DFT results

PET-OMat-S (machine-learned potential) predicts that MgHgSe₂ (R3m, no. 160) (-2% equibiaxial strain in (101̄0)) has an atomic volume of 28.2 Å^3/atom.

WC predicts that WReO₆ (P4/mmm, no. 123) (+1.5% equibiaxial strain in (110)) has a density of electronic states g(E) within roughly 0.2 eV on either side of the Fermi level of 0.167 states/eV per atom, a strain energy Es of 8.659 meV per atom and an average of the two in-plane principal stresses (tension taken as positive) of 6.600 GPa.

GGA-PBEsol predicts that InGa₃P₄ (R3m, no. 160) (-1.5% equibiaxial strain in (0001)) (remark: doubtful) has a static dielectric constant κ of 13.0.

PET-OMat-S (machine-learned potential) gives CsNaCl₂ (Cmcm, no. 63) a formation energy of -2.01 eV atom⁻¹.

rVV10 predicts that Ti₂Pd₃ (Cmcm, no. 63) (remark: doubtful: it includes the strain energy of another functional's geometry) has a formation energy of -0.55 eV atom⁻¹.

r²SCAN gives ScInN₂ (P3m1, no. 156) (remark: doubtful) a direction-averaged hole mass mh (harmonic mean) of 0.578 m_e.

rev-vdW-DF2 predicts that SnGe₂Se₂Te (P3m1, no. 156) (remark: doubtful) has a direction-averaged hole mass mh (harmonic mean) of 0.171 m_e.

DFT-LDA predicts that magnesium scandium sulfide thiospinel (initialized in the I41/amd phase) has a formation energy of -1.95 eV atom⁻¹.